Simulation summary

Crystal, Symmetry, Case, Functional, Remark, ΔE_sub [eV]
Hf3ZrS2Se6, P3m1, "Br substituting for S (site 1 of 2), 1 in 8", LDA, doubtful: it includes the strain energy of another functional's geometry, 0.06
Hf1 Se3 Sn1, #2, "Ta substitutional on Hf (TaHf), sublattice concentration 1/6", rVV10, -, 2.29
Sr3In7Ga4, P-1, "Cd substituting for In (5-fold site), 1 in 14", r2SCAN+SOC, doubtful: it includes the strain energy of another functional's geometry, 0.12
KBa2BiO5, Immm, "S substituting for O (next to 1 Bi), 1 in 20", r2SCAN+D3(BJ)-ATM, -, 1.68
Ag1 Ba1 Pd1, #187, "Pt substitutional on Ag (PtAg), sublattice concentration 1/12", r2SCAN, doubtful, -0.80
Ge1 Nb1 Ta1, #62, "In substitutional on Ge (InGe), sublattice concentration 1/8", MACE-MPA-0 (machine-learned potential), -, 2.31
Al3 Co1 Ir1 Rh1, #99, "Pt substitutional on Ir (PtIr), sublattice concentration 1/4", optPBE-vdW, -, 0.25
BaHBr2, P2/m, "Sr substituting for Ba (10-fold site), 1 in 8", LDA, doubtful: it includes the strain energy of another functional's geometry, 0.33
hR6-calcium disilicide, -, "Na substitutional on Ca (NaCa), sublattice concentration 1/8", OFR2, doubtful: it includes the strain energy of another functional's geometry, 1.17
α-diplatinum silicide, -, "Sb substitutional on Pt (SbPt), sublattice concentration 1/16", r2SCAN+SOC, -, 3.77
KRhTe2, P-3m1, "Co substituting for Rh, 1 in 9", optB88-vdW, doubtful: it includes the strain energy of another functional's geometry, 0.94
Mg2 Pd3 Si1, #166, "Bi substitutional on Si (BiSi), sublattice concentration 1/4", r2SCAN, -, 1.69
Ag1 Ba2 O4 Sc1, #123, "Ca substitutional on Sc (CaSc), sublattice concentration 1/4", PBEsol, -, 4.40
Ni3 Pt1 Si4, #11, "Sn substitutional on Si (SnSi) (next to 6 Ni and 2 Si), sublattice concentration 1/16", PBEsol, -, 1.02
Hf6 In2 S1, #225, "Sn substitutional on In (SnIn), sublattice concentration 1/8", PET-OMAD-S+D3(BJ) (machine-learned potential), -, -0.51
Hf1 Pd4 Pt3, #12, "Ti substitutional on Hf (TiHf), sublattice concentration 1/4", r2SCAN, -, 0.83
Nb1 Ru6 Ta2 Ti3, #99, "Zr substitutional on Ta (ZrTa) (site 2 of 2), sublattice concentration 1/4", PBEsol, -, -0.56
Ni2 Sb1 Te3, #164, "Mn substitutional on Ni (MnNi) (next to 6 Te), sublattice concentration 1/12", MACE-MPA-0 (machine-learned potential), -, 0.25
Br2 I1 K1, #166, "Se substitutional on Br (SeBr), sublattice concentration 1/14", PBEsol, -, 1.87
2H-barium nickelate, #194, "Ga substitutional on Ni (GaNi), sublattice concentration 1/6", r2SCAN, -, -0.61
Ca1 Cu2 Zn9, #191, "In substitutional on Zn (InZn) (8-fold site), sublattice concentration 1/27", WC, doubtful: it includes the strain energy of another functional's geometry, -0.16
Au4 Hf1 Mg3, #123, "Li substitutional on Mg (LiMg) (site 1 of 2), sublattice concentration 1/12", mBEEF, doubtful: it includes the strain energy of another functional's geometry, 0.21
Ni3C, P6322, "Cu substituting for Ni, 1 in 18", r2SCAN, -, 0.46
ordered Mg0.25Hg0.75Se, #215, "Bi substitutional on Se (BiSe), sublattice concentration 1/16", PBEsol+D3(BJ), doubtful: it includes the strain energy of another functional's geometry, 2.04
Al3 In3 P5 Sb1, #156, "Pb substitutional on Al (PbAl) (site 2 of 3), sublattice concentration 1/12", r2SCAN+SOC, doubtful: it includes the strain energy of another functional's geometry, 1.81
ordered Sb2Se0.5Te2.5, #8, "Br substitutional on Te (BrTe) (site 3 of 5), sublattice concentration 1/15", rVV10, doubtful, -0.77
Ca2SnO4, Pbam, "Sr substituting for Ca, 1 in 8", PBEsol, -, 0.55
δ′-NbN, P63/mmc, "H substituting for N, 1 in 18", PET-MAD-S 1.6 (machine-learned potential), -, 2.17
Ni5 Pu1, #191, "Co substitutional on Ni (CoNi) (6-fold site), sublattice concentration 1/30", SOGGA, doubtful: it includes the strain energy of another functional's geometry, 0.12
C2 Ga1 Ta4 Zn1, #187, "Ge substitutional on Ga (GeGa), sublattice concentration 1/4", PBEsol, doubtful, 0.13
Ag3 Ba1 In4, #123, "Rb substitutional on Ba (RbBa), sublattice concentration 1/4", HSE06, -, 1.65
I6 K2 Sc1 Tl1, #146, "Te substitutional on I (TeI) (site 2 of 2), sublattice concentration 1/24", r2SCAN, -, 2.06